First-principles data

An O atom (bonded to 1 In and 2 Ga at 1.84 to 2.24 Å) in amorphous InGaZnO4 of low density (4.75 g/cm³) (defect-free, quenched sample 3) was studied in r2SCAN with semicore states (remark: such values missed their lab check; a learned potential made the glass), where its ¹⁷O C_Q equals 5.40 MHz.